{"compound": "antipolar orthorhombic ZrO₂", "measured": "ZrO2 (phase not stated): band gap = 5.8 eV (gate oxide)", "method": "evGW0@PBEsol", "calculated E_gap [eV]": 5.54}